First-principles data

DFT-HSE06 predicts that K2In2Te3 in C2/m has a calculated bandgap energy of 1.63 eV.
DFT-r2SCAN predicts that the (001) surface of Gd7YGa8O24 in Cm has an E_surf of 1.42 J/m².
Experimentally, CaTa2O6 (phase not stated) has a band gap of 4.0 eV. DFT-HSE06 predicts that rynersonite (CaTa₂O₆) has a calculated bandgap energy of 5.16 eV.
DFT-HSE06 gives perovskite LuGaO3 in Pnma a calculated bandgap energy of 5.72 eV.
DFT-r2SCAN gives Cr₃Rh₇ in No. 12 a formation energy of -0.09 eV atom⁻¹.
r2SCAN, against HSE06's band edges gives a B_{Si} center in MgZnSi₂As₄ in No. 82 a donor energy level below the bottom of the conduction band of 1.77 eV, an acceptor energy level EA measured from the top of the valence band of 0.04 eV and an ionisation energy of the defect's deepest level with respect to the closer band edge of 0.04 eV.
DFT-r2SCAN gives the (001) surface plane of Ba₂Zn(PO₄)₂ in No. 12 an E_surf of 0.38 J/m².
DFT-r2SCAN gives the (111) surface of NbW4 in C2/m a workfunction of 4.69 eV.
r2SCAN+rVV10 predicts that the (131) surface plane of La₂Zn₅Al in No. 63 has an E_surf of 1.32 J/m².
r2SCANh gives Sr₂HfS₄ in No. 55 a V/N of 24.9 Å3/atom.
r2SCAN+rVV10 predicts that SrSn₃Se₄ in No. 166 has a calculated density of 5.63 g/cm3, a formation energy with respect to competing phases of 66 meV per atom and a crystal binding energy relative to isolated atoms of 3.78 eV atom⁻¹.
G0W0 with the Bethe-Salpeter equation (from r2SCAN) predicts that Ga₂MoO₆ in No. 60 has a calculated optical bandgap at the G0W0/BSE level of 2.71 eV, a G0W0-BSE energy of the first direct exciton of 2.71 eV and a calculated exciton binding energy Eb accounted for in the optical band gap of 0.56 eV.
DFT-r2SCAN gives Nb₄MoSe₁₀ in No. 160 (remark: the magnetic order is undecided) a magnetic moment of 0.25 μ_B/atom.
DFT-HSE06 predicts that Be₇Cd₈SnSi₁₆As₃₂ in No. 82 has a formation energy of -0.15 eV atom⁻¹.
Measurements on Mg2TiO4 (Fd-3m) find a formation enthalpy of -2164 kJ/mol (298 K). DFT-r2SCAN gives inverse spinel Mg₂TiO₄ in No. 74 a formation energy of -3.14 eV atom⁻¹.
DFT-r2SCAN predicts that the (102) surface plane of Sr₃Pd₂Cu in No. 62 has a workfunction of 2.65 eV.
r2SCAN+rVV10 gives monoclinic perovskite BiScO₃ an elongation of the Wulff shape of 1.15, a flatness of the Wulff polyhedron of 1.06, a Wulff area ratio A_{hkl}/A_total for the dominant form of 56 %, a weighted surface energy of the Wulff shape of 1.093 J/m², a formation energy of a 5 nm nanoparticle of -2.487 eV atom⁻¹ and a sphericity of the Wulff shape of 0.89.
When Pt12Si5 (P4/n) is measured, the density is 16.83 g/cm³ (α, high-temperature, Pt12Si5 type). DFT-r2SCAN predicts that Pt12Si5 in P4/n has a calculated density of 16.35 g/cm3, a formation energy with respect to competing phases of 92 meV per atom, a crystal binding energy relative to isolated atoms of 5.99 eV atom⁻¹ and an electronic density of states at the Fermi level N(EF) of 0.31 per eV per atom.
RPBE gives TaPt₂ in No. 63 an energy of oxygen adsorption with the revised Perdew–Burke–Ernzerhof (RPBE) functional of -0.88 eV.
DFT-HSE06 predicts that Sn₂OF₅ in No. 12 has a calculated bandgap energy of 3.27 eV.
DFT-r2SCAN gives the (202̄3) surface plane of YPt₂Al in No. 194 an E_surf of 1.59 J/m².
the study of a defect (r2SCAN+rVV10, against HSE06's band edges) predicts that a Kᵢ center in Sb₂AsS₂ in No. 12 has a formation energy of the defect with the Fermi level at mid-gap, under growth conditions that favour it of 3.20 eV and an energy to form the interstitial from its elemental reservoir at a mid-gap Fermi level of 0.78 eV.
DFT-r2SCAN predicts that Y₆Bi₁₇HfO₃₆ in No. 1 (remark: the magnetic order is undecided) has a magnetic moment of 0.02 μ_B/atom.
r2SCAN+D4 predicts that Nb₅S₄ in No. 87 has a V/N of 17.1 Å3/atom.
DFT-r2SCAN predicts that LaGeSe3 in P21/c has a magnetic moment of 0.00 μ_B/atom.
DFT-r2SCAN gives Ti₅VC₃ in No. 12 a calculated density of 4.72 g/cm3, a formation energy with respect to competing phases of 55 meV per atom, a crystal binding energy relative to isolated atoms of 6.35 eV atom⁻¹ and an electronic density of states at the Fermi level N(EF) of 0.57 per eV per atom.
DFT-r2SCAN gives interstitial Na in ScIrO4 in P21/c (remark: may include the filling of a band) an E_bind (single Na interstitial) of 0.64 eV and an intercalation voltage for one added Na atom of 0.64 V.
DFT-HSE06 gives HgGeS in No. 11 a magnetic moment of 0.00 μ_B/atom.
r2SCAN+rVV10 gives the (011̄2) surface plane of CaCN₂ in No. 166 an ionization potential of 4.85 eV.
evGW0 from r2SCAN predicts that AgCd₂AlTe₄ in No. 121 has a smallest direct gap from eigenvalue self-consistent GW0 of 2.12 eV.
DFT-r2SCAN gives ZnPbAsP in I212121 a V/N of 25.2 Å3/atom.
r2SCAN+rVV10 predicts that the (110) surface plane of BaSrZrNbO₆ in No. 216 has an E_surf of 1.55 J/m².